Simulation summary

Task: estimate the r2SCAN result for a-Zr0.53Cu0.2Ni0.16Ta0.11 (remark: a learned potential made the glass).
Answer: KG electrical resistivity at room temperature 158 μΩ-cm

Q: What does r2SCAN give for a-Ti0.63W0.23B0.14 (remark: a learned potential made the glass; some cells are partly ordered)?
A: The KG electrical resistivity at room temperature is 179 μΩ-cm.

Task: estimate the r2SCAN result for a-W0.67Ni0.33 (remark: a learned potential made the glass; some cells are partly ordered).
Answer: KG electrical resistivity at room temperature 140 μΩ-cm

Task: estimate the r2SCAN result for a-Ni0.55Mo0.45 (remark: a learned potential made the glass).
Answer: KG electrical resistivity at room temperature 119 μΩ-cm

Task: estimate the r2SCAN result for a-W-B (30 at.% B, balance W) (remark: a learned potential made the glass).
Answer: KG electrical resistivity at room temperature 164 μΩ-cm

Q: What does r2SCAN give for amorphous Mo79W21 (remark: a learned potential made the glass; some cells are partly ordered)?
A: The KG electrical resistivity at room temperature is 101 μΩ-cm.

Q: What does r2SCAN give for a-W0.69Y0.31 (remark: a learned potential made the glass)?
A: The KG electrical resistivity at room temperature is 170 μΩ-cm.

Q: What does r2SCAN give for a-Ni0.66Si0.08B0.15P0.11 (remark: a learned potential made the glass)?
A: The KG electrical resistivity at room temperature is 157 μΩ-cm.

Task: estimate the r2SCAN result for melt-quenched amorphous Mo0.47W0.2N0.33 (remark: a learned potential made the glass).
Answer: KG electrical resistivity at room temperature 188 μΩ-cm

Q: What does r2SCAN give for melt-quenched amorphous Mo-Si (40 at.% Si, balance Mo) (remark: a learned potential made the glass)?
A: The KG electrical resistivity at room temperature is 170 μΩ-cm.

Task: estimate the r2SCAN result for a-Mg0.45Ca0.36Zr0.19 (remark: a learned potential made the glass; the alloy has partly unmixed).
Answer: KG electrical resistivity at room temperature 127 μΩ-cm

Task: estimate the r2SCAN result for a-Ni-Si (30 at.% Si, balance Ni) (remark: a learned potential made the glass).
Answer: KG electrical resistivity at room temperature 120 μΩ-cm

Task: estimate the r2SCAN result for melt-quenched amorphous W0.5Si0.11N0.39 (remark: a learned potential made the glass).
Answer: KG electrical resistivity at room temperature 324 μΩ-cm

Task: estimate the r2SCAN result for a-Ni0.5W0.22B0.28 (remark: a learned potential made the glass).
Answer: KG electrical resistivity at room temperature 163 μΩ-cm

Task: estimate the r2SCAN result for a-W0.61Zr0.13Ti0.09Si0.17 (remark: a learned potential made the glass).
Answer: KG electrical resistivity at room temperature 178 μΩ-cm

Task: estimate the r2SCAN result for a-Ti0.39Al0.3W0.25Ta0.06 (remark: a learned potential made the glass; some cells are partly ordered).
Answer: KG electrical resistivity at room temperature 191 μΩ-cm